Relaxed structures from a DFT study of interstitial Cu at the Al core of the 30° Shockley partial in AlSb (F-43m)

They can include metastable forms and reference structures, such as a clean host or a free molecule. Learned potentials proposed many of the starting structures, and made any amorphous part.

The defect in the perfect supercell (Al288CuSb288, charge +1), relaxed in r2SCAN:
577
Lattice="22.7057 -21.4071 0 22.7057 21.4071 0 0 0 17.4789" pbc="T T T"
Sb 22.707 -18.728 0
Al 25.23 -17.837 0
Sb 17.66 -15.163 0
Sb 25.227 -15.162 0
Al 20.182 -14.27 0
Al 27.748 -14.271 0
Sb 12.615 -11.596 0
Sb 20.182 -11.595 0
Sb 27.749 -11.596 -0.001
Al 15.138 -10.704 0
Al 22.704 -10.703 0
Al 30.269 -10.703 0
Sb 15.137 -8.028 0
Sb 22.702 -8.027 0
Al 10.095 -7.137 0
Al 17.659 -7.136 0
Al 25.223 -7.134 0.001
Sb 10.093 -4.461 0
Sb 17.66 -4.46 0
Sb 25.225 -4.459 0
Sb 32.792 -4.455 -0.001
Sb 40.378 -4.444 0.004
Al 5.052 -3.567 0
Al 12.616 -3.57 0
Al 20.181 -3.568 0
Al 27.746 -3.565 0
Al 35.311 -3.561 0.004
Sb 5.047 -0.891 0
Sb 12.614 -0.894 0
Sb 20.182 -0.891 0
Sb 27.749 -0.89 0
Sb 35.32 -0.889 -0.001
Sb 42.893 -0.885 0.001
Al 0.006 0.005 0
Al 7.57 -0.002 0
Al 15.137 -0.005 0
Al 22.705 -0.001 0
Al 30.27 0.003 0.001
Al 37.843 0.004 0.001
Sb 7.566 2.675 0
Sb 15.136 2.674 0.001
Sb 22.706 2.676 0
Sb 30.274 2.677 0
Sb 37.843 2.677 0
Al 10.088 3.562 0.002
Al 17.659 3.562 -0.002
Al 25.229 3.568 0
Al 32.796 3.569 0
Al 40.366 3.57 0
Sb 10.081 6.24 0.003
Sb 17.661 6.246 0.002
Sb 25.231 6.244 0.001
Sb 32.798 6.243 0
Al 12.601 7.125 0.012
Al 27.754 7.136 0
Al 35.321 7.136 0
Sb 12.606 9.807 0.004
Sb 20.201 9.81 0.006
Sb 27.756 9.812 0.001
Al 15.132 10.673 0.048
Al 22.725 10.707 0.001
Al 30.279 10.703 0
Sb 22.714 13.382 0.002
Sb 30.277 13.379 0
Al 17.709 14.295 0.007
Al 25.239 14.275 0
Sb 25.234 16.95 0.001
Al 20.2 17.85 0.002
Sb 15.16 13.42 0.052
Al 21.445 -17.838 2.185
Sb 21.443 -15.163 2.185
Sb 29.006 -15.166 2.186
Al 16.398 -14.271 2.185
Al 23.965 -14.271 2.185
Sb 16.399 -11.596 2.185
Sb 23.965 -11.595 2.184
Sb 31.526 -11.601 2.186
Al 11.355 -10.704 2.185
Al 18.921 -10.703 2.185
Al 26.487 -10.703 2.185
Sb 11.355 -8.029 2.185
Sb 18.92 -8.028 2.185
Sb 26.485 -8.027 2.184
Sb 34.016 -8.041 2.186
Al 13.877 -7.137 2.185
Al 21.441 -7.135 2.185
Al 29.004 -7.132 2.186
Al 36.507 -7.125 2.239
Sb 6.31 -4.46 2.185
Sb 13.876 -4.461 2.185
Sb 21.442 -4.459 2.185
Sb 29.009 -4.458 2.185
Sb 36.582 -4.457 2.182
Al 8.833 -3.569 2.185
Al 16.399 -3.57 2.185
Al 23.964 -3.567 2.185
Al 31.529 -3.563 2.187
Al 39.109 -3.564 2.19
Sb 1.264 -0.889 2.185
Sb 8.831 -0.893 2.185
Sb 16.398 -0.893 2.185
Sb 23.966 -0.891 2.185
Sb 31.534 -0.89 2.185
Sb 39.104 -0.891 2.185
Al 3.788 0.001 2.185
Al 11.353 -0.003 2.185
Al 18.92 -0.001 2.184
Al 26.488 0.001 2.185
Al 34.056 0.002 2.185
Al 41.629 0.003 2.186
Sb 3.783 2.676 2.185
Sb 11.351 2.674 2.186
Sb 18.921 2.678 2.185
Sb 26.49 2.677 2.185
Sb 34.058 2.676 2.185
Sb 41.627 2.677 2.185
Al 6.305 3.565 2.186
Al 13.873 3.561 2.186
Al 21.445 3.567 2.184
Al 29.012 3.569 2.185
Al 36.581 3.569 2.185
Sb 13.873 6.241 2.189
Sb 21.444 6.244 2.185
Sb 29.014 6.244 2.185
Sb 36.582 6.244 2.185
Al 8.82 7.13 2.189
Al 16.395 7.127 2.188
Al 23.969 7.136 2.184
Al 31.537 7.135 2.185
Sb 16.425 9.809 2.204
Sb 23.974 9.812 2.188
Sb 31.538 9.811 2.185
Al 11.339 10.691 2.195
Al 18.946 10.711 2.188
Al 26.498 10.705 2.186
Sb 18.937 13.385 2.195
Sb 26.494 13.38 2.186
Al 21.462 14.28 2.189
Al 29.018 14.272 2.185
Sb 21.452 16.953 2.187
Al 23.977 17.844 2.186
Sb 22.706 -18.73 4.37
Al 25.228 -17.839 4.37
Sb 17.66 -15.163 4.369
Sb 25.225 -15.163 4.37
Al 20.182 -14.271 4.369
Al 27.747 -14.272 4.371
Sb 12.616 -11.596 4.37
Sb 20.182 -11.595 4.369
Sb 27.747 -11.596 4.37
Al 15.138 -10.704 4.37
Al 22.704 -10.703 4.369
Al 30.267 -10.704 4.372
Sb 15.137 -8.028 4.37
Sb 22.702 -8.027 4.369
Sb 30.262 -8.029 4.372
Al 10.095 -7.137 4.37
Al 17.659 -7.136 4.37
Al 25.223 -7.134 4.369
Al 32.777 -7.131 4.381
Sb 10.093 -4.461 4.37
Sb 17.66 -4.46 4.37
Sb 25.226 -4.458 4.37
Sb 32.793 -4.458 4.37
Sb 40.37 -4.454 4.372
Al 5.051 -3.567 4.37
Al 12.616 -3.57 4.37
Al 20.181 -3.567 4.37
Al 27.747 -3.565 4.37
Al 35.315 -3.565 4.373
Sb 5.047 -0.892 4.37
Sb 12.615 -0.893 4.37
Sb 20.181 -0.89 4.369
Sb 27.749 -0.89 4.37
Sb 35.32 -0.891 4.369
Sb 42.89 -0.889 4.37
Al 0.003 0.003 4.37
Al 7.57 -0.002 4.37
Al 15.137 -0.003 4.37
Al 22.704 0.001 4.37
Al 30.271 0.002 4.37
Al 37.842 0.003 4.37
Sb 7.567 2.675 4.37
Sb 15.137 2.674 4.37
Sb 22.705 2.677 4.37
Sb 30.274 2.677 4.37
Sb 37.843 2.677 4.369
Al 10.089 3.564 4.37
Al 17.659 3.565 4.37
Al 25.228 3.568 4.37
Al 32.797 3.568 4.37
Al 40.366 3.57 4.37
Sb 10.087 6.241 4.37
Sb 17.661 6.244 4.371
Sb 25.229 6.244 4.369
Sb 32.798 6.243 4.37
Al 12.608 7.13 4.373
Al 20.185 7.135 4.37
Al 27.753 7.136 4.369
Al 35.321 7.135 4.37
Sb 12.612 9.807 4.372
Sb 20.191 9.812 4.374
Sb 27.756 9.811 4.37
Al 15.13 10.703 4.375
Al 22.715 10.706 4.372
Al 30.279 10.703 4.37
Sb 15.139 13.378 4.37
Sb 22.712 13.381 4.373
Sb 30.277 13.379 4.37
Al 17.663 14.282 4.371
Al 25.237 14.274 4.371
Sb 25.233 16.949 4.371
Al 20.19 17.845 4.371
Al 21.445 -17.838 6.554
Sb 21.442 -15.163 6.554
Sb 29.01 -15.165 6.554
Al 16.399 -14.271 6.554
Al 23.964 -14.271 6.554
Sb 16.399 -11.596 6.554
Sb 23.964 -11.595 6.554
Sb 31.532 -11.598 6.554
Al 11.355 -10.704 6.554
Al 18.921 -10.703 6.554
Al 26.485 -10.703 6.554
Al 34.051 -10.704 6.554
Sb 11.354 -8.029 6.554
Sb 18.92 -8.028 6.554
Sb 26.481 -8.028 6.554
Sb 34.055 -8.029 6.554
Al 13.877 -7.137 6.554
Al 21.442 -7.134 6.554
Al 28.999 -7.133 6.554
Al 36.573 -7.129 6.554
Sb 6.311 -4.46 6.554
Sb 13.876 -4.461 6.554
Sb 21.442 -4.458 6.554
Sb 29.009 -4.458 6.554
Sb 36.582 -4.457 6.554
Al 8.834 -3.569 6.554
Al 16.398 -3.569 6.554
Al 23.964 -3.566 6.554
Al 31.529 -3.564 6.554
Al 39.104 -3.561 6.554
Sb 1.263 -0.89 6.554
Sb 8.831 -0.893 6.554
Sb 16.398 -0.892 6.554
Sb 23.965 -0.891 6.554
Sb 31.534 -0.89 6.554
Sb 39.105 -0.888 6.554
Al 3.787 0.001 6.554
Al 11.353 -0.003 6.554
Al 18.92 -0.001 6.554
Al 26.488 0.001 6.554
Al 34.056 0 6.555
Al 41.629 0.004 6.554
Sb 3.784 2.676 6.554
Sb 11.352 2.673 6.554
Sb 18.921 2.677 6.554
Sb 26.489 2.677 6.554
Sb 34.059 2.675 6.554
Sb 41.627 2.678 6.554
Al 6.306 3.566 6.554
Al 13.873 3.562 6.554
Al 21.444 3.567 6.554
Al 29.012 3.569 6.554
Al 36.581 3.568 6.554
Sb 13.874 6.24 6.554
Sb 21.445 6.244 6.554
Sb 29.013 6.244 6.554
Sb 36.582 6.243 6.554
Al 8.825 7.133 6.554
Al 16.395 7.132 6.554
Al 23.97 7.136 6.554
Al 31.536 7.135 6.554
Sb 16.401 9.811 6.554
Sb 23.974 9.812 6.554
Sb 31.538 9.811 6.554
Al 18.924 10.707 6.554
Al 26.497 10.705 6.554
Sb 18.92 13.382 6.554
Sb 26.496 13.38 6.554
Al 21.447 14.276 6.554
Al 29.019 14.272 6.554
Sb 21.448 16.95 6.554
Al 23.973 17.842 6.554
Sb 22.706 -18.73 8.739
Al 25.228 -17.839 8.739
Sb 17.66 -15.163 8.74
Sb 25.225 -15.163 8.739
Al 20.182 -14.271 8.74
Al 27.747 -14.272 8.738
Sb 12.616 -11.596 8.739
Sb 20.182 -11.595 8.74
Sb 27.747 -11.596 8.739
Al 15.138 -10.704 8.739
Al 22.704 -10.703 8.74
Al 30.267 -10.704 8.737
Sb 15.137 -8.028 8.739
Sb 22.702 -8.027 8.74
Sb 30.262 -8.029 8.737
Al 10.095 -7.137 8.739
Al 17.659 -7.136 8.739
Al 25.223 -7.134 8.74
Al 32.777 -7.131 8.728
Sb 10.093 -4.461 8.739
Sb 17.66 -4.46 8.739
Sb 25.226 -4.459 8.739
Sb 32.793 -4.458 8.739
Sb 40.37 -4.454 8.736
Al 5.051 -3.567 8.739
Al 12.616 -3.57 8.739
Al 20.181 -3.567 8.74
Al 27.747 -3.565 8.739
Al 35.315 -3.565 8.736
Sb 5.047 -0.892 8.739
Sb 12.615 -0.893 8.739
Sb 20.181 -0.89 8.74
Sb 27.749 -0.89 8.739
Sb 35.32 -0.891 8.74
Sb 42.89 -0.889 8.739
Al 0.003 0.003 8.739
Al 7.57 -0.002 8.739
Al 15.137 -0.003 8.739
Al 22.704 0.001 8.739
Al 30.271 0.002 8.739
Al 37.842 0.003 8.739
Sb 7.567 2.675 8.739
Sb 15.137 2.674 8.739
Sb 22.705 2.677 8.739
Sb 30.274 2.677 8.739
Sb 37.843 2.677 8.74
Al 10.089 3.564 8.738
Al 17.659 3.565 8.739
Al 25.228 3.568 8.739
Al 32.797 3.568 8.739
Al 40.366 3.57 8.739
Sb 10.087 6.241 8.738
Sb 17.661 6.244 8.738
Sb 25.229 6.244 8.74
Sb 32.798 6.243 8.739
Al 12.608 7.13 8.736
Al 20.185 7.135 8.739
Al 27.753 7.136 8.74
Al 35.321 7.135 8.739
Sb 12.612 9.807 8.737
Sb 20.191 9.812 8.735
Sb 27.756 9.811 8.739
Al 15.13 10.703 8.733
Al 22.715 10.706 8.738
Al 30.279 10.703 8.739
Sb 15.139 13.378 8.739
Sb 22.712 13.381 8.736
Sb 30.277 13.379 8.739
Al 17.663 14.282 8.738
Al 25.237 14.274 8.738
Sb 25.233 16.949 8.738
Al 20.19 17.845 8.738
Al 21.445 -17.838 10.924
Sb 21.443 -15.163 10.924
Sb 29.006 -15.166 10.923
Al 16.398 -14.271 10.924
Al 23.965 -14.271 10.924
Sb 16.399 -11.596 10.924
Sb 23.965 -11.595 10.924
Sb 31.526 -11.601 10.923
Al 11.355 -10.704 10.924
Al 18.921 -10.703 10.924
Al 26.487 -10.703 10.924
Sb 11.355 -8.029 10.924
Sb 18.92 -8.028 10.924
Sb 26.485 -8.027 10.924
Sb 34.016 -8.041 10.923
Al 13.877 -7.137 10.924
Al 21.441 -7.135 10.924
Al 29.005 -7.132 10.923
Al 36.507 -7.126 10.87
Sb 6.31 -4.46 10.924
Sb 13.877 -4.461 10.924
Sb 21.442 -4.459 10.924
Sb 29.009 -4.458 10.924
Sb 36.582 -4.458 10.927
Al 8.833 -3.569 10.924
Al 16.399 -3.57 10.924
Al 23.964 -3.567 10.924
Al 31.529 -3.563 10.922
Al 39.109 -3.564 10.919
Sb 1.264 -0.889 10.924
Sb 8.831 -0.893 10.924
Sb 16.398 -0.893 10.924
Sb 23.966 -0.891 10.924
Sb 31.534 -0.89 10.924
Sb 39.104 -0.891 10.924
Al 3.787 0.001 10.924
Al 11.353 -0.003 10.924
Al 18.92 -0.001 10.925
Al 26.488 0.001 10.924
Al 34.056 0.002 10.924
Al 41.629 0.003 10.923
Sb 3.783 2.676 10.924
Sb 11.351 2.674 10.923
Sb 18.921 2.678 10.924
Sb 26.49 2.677 10.924
Sb 34.058 2.676 10.924
Sb 41.627 2.677 10.924
Al 6.305 3.565 10.923
Al 13.873 3.561 10.922
Al 21.445 3.567 10.925
Al 29.012 3.569 10.924
Al 36.581 3.569 10.924
Sb 13.873 6.241 10.92
Sb 21.444 6.244 10.924
Sb 29.014 6.244 10.924
Sb 36.582 6.244 10.924
Al 8.82 7.13 10.92
Al 16.395 7.127 10.921
Al 23.969 7.136 10.925
Al 31.537 7.135 10.924
Sb 16.425 9.809 10.904
Sb 23.974 9.812 10.921
Sb 31.538 9.811 10.924
Al 11.339 10.691 10.914
Al 18.946 10.711 10.921
Al 26.498 10.705 10.923
Sb 18.937 13.385 10.914
Sb 26.494 13.38 10.923
Al 21.462 14.28 10.92
Al 29.018 14.272 10.924
Sb 21.452 16.953 10.921
Al 23.977 17.844 10.923
Sb 22.707 -18.728 13.109
Al 25.23 -17.837 13.109
Sb 17.66 -15.163 13.109
Sb 25.227 -15.162 13.109
Al 20.182 -14.27 13.109
Al 27.748 -14.271 13.109
Sb 12.615 -11.596 13.109
Sb 20.182 -11.595 13.109
Sb 27.749 -11.596 13.11
Al 15.138 -10.704 13.109
Al 22.704 -10.703 13.109
Al 30.269 -10.703 13.109
Sb 15.137 -8.028 13.109
Sb 22.702 -8.027 13.109
Sb 30.262 -8.028 13.111
Al 10.095 -7.137 13.109
Al 17.659 -7.136 13.109
Al 25.223 -7.134 13.108
Al 32.776 -7.126 13.111
Sb 10.093 -4.461 13.109
Sb 17.66 -4.46 13.109
Sb 25.225 -4.459 13.109
Sb 32.792 -4.455 13.11
Sb 40.378 -4.445 13.105
Al 5.052 -3.567 13.109
Al 12.616 -3.57 13.109
Al 20.181 -3.568 13.109
Al 27.746 -3.565 13.109
Al 35.311 -3.562 13.105
Sb 5.047 -0.891 13.109
Sb 12.614 -0.894 13.109
Sb 20.182 -0.891 13.109
Sb 27.749 -0.89 13.109
Sb 35.32 -0.889 13.109
Sb 42.893 -0.885 13.108
Al 0.006 0.005 13.109
Al 7.57 -0.002 13.109
Al 15.137 -0.005 13.109
Al 22.705 -0.001 13.109
Al 30.27 0.003 13.108
Al 37.843 0.004 13.108
Sb 7.566 2.675 13.108
Sb 15.136 2.674 13.108
Sb 22.706 2.676 13.108
Sb 30.274 2.677 13.109
Sb 37.843 2.677 13.109
Al 10.088 3.562 13.107
Al 17.659 3.562 13.11
Al 25.229 3.568 13.109
Al 32.796 3.569 13.109
Al 40.366 3.57 13.109
Sb 10.081 6.24 13.106
Sb 17.66 6.246 13.107
Sb 25.231 6.244 13.108
Sb 32.798 6.243 13.109
Al 12.601 7.125 13.097
Al 20.19 7.133 13.113
Al 27.754 7.136 13.109
Al 35.321 7.136 13.109
Sb 12.606 9.807 13.105
Sb 20.201 9.81 13.103
Sb 27.756 9.812 13.108
Al 15.132 10.674 13.06
Al 22.725 10.707 13.108
Al 30.279 10.703 13.109
Sb 15.16 13.42 13.057
Sb 22.715 13.382 13.107
Sb 30.277 13.379 13.109
Al 17.709 14.295 13.102
Al 25.239 14.275 13.109
Sb 25.234 16.95 13.108
Al 20.2 17.85 13.107
Al 21.446 -17.836 15.294
Sb 21.444 -15.162 15.294
Sb 29.011 -15.163 15.294
Al 16.399 -14.271 15.294
Al 23.965 -14.27 15.294
Sb 16.399 -11.596 15.294
Sb 23.965 -11.595 15.294
Sb 31.535 -11.595 15.294
Al 11.355 -10.704 15.294
Al 18.921 -10.703 15.294
Al 26.486 -10.703 15.294
Sb 11.354 -8.028 15.294
Sb 18.92 -8.028 15.294
Sb 26.482 -8.027 15.294
Sb 34.048 -8.025 15.294
Al 13.877 -7.137 15.294
Al 21.442 -7.135 15.294
Al 28.999 -7.132 15.294
Al 36.548 -7.087 15.294
Sb 6.31 -4.46 15.294
Sb 13.876 -4.461 15.294
Sb 21.443 -4.459 15.294
Sb 29.007 -4.458 15.294
Sb 36.596 -4.429 15.294
Al 8.833 -3.571 15.294
Al 16.398 -3.57 15.294
Al 23.964 -3.567 15.294
Al 31.526 -3.561 15.294
Al 39.127 -3.553 15.294
Sb 1.265 -0.888 15.294
Sb 8.829 -0.895 15.294
Sb 16.398 -0.893 15.294
Sb 23.966 -0.891 15.294
Sb 31.533 -0.888 15.294
Sb 39.108 -0.883 15.294
Al 3.789 0.002 15.294
Al 11.351 -0.008 15.294
Al 18.921 -0.003 15.294
Al 26.488 0.001 15.294
Al 34.055 0.003 15.294
Al 41.633 0.007 15.294
Sb 3.785 2.678 15.294
Sb 11.345 2.669 15.294
Sb 18.922 2.675 15.294
Sb 26.49 2.677 15.294
Sb 34.058 2.677 15.294
Sb 41.629 2.68 15.294
Al 13.868 3.547 15.294
Al 6.307 3.568 15.294
Al 21.446 3.564 15.294
Al 29.012 3.569 15.294
Al 36.581 3.569 15.294
Sb 13.835 6.227 15.294
Sb 21.45 6.241 15.294
Sb 29.014 6.244 15.294
Sb 36.582 6.243 15.294
Al 8.826 7.134 15.294
Al 16.357 7.054 15.294
Al 23.974 7.135 15.294
Al 31.537 7.136 15.294
Sb 16.45 9.769 15.293
Sb 23.977 9.811 15.294
Sb 31.538 9.811 15.294
Al 11.35 10.704 15.294
Al 18.975 10.715 15.294
Al 26.5 10.705 15.294
Cu 15.154 12.05 15.294
Sb 18.936 13.385 15.294
Sb 26.495 13.38 15.294
Al 21.468 14.281 15.294
Al 29.019 14.271 15.294
Sb 21.452 16.954 15.294
Al 23.978 17.844 15.294
Sb 30.262 -8.028 17.477
Al 32.776 -7.126 17.476
Al 20.19 7.132 17.475
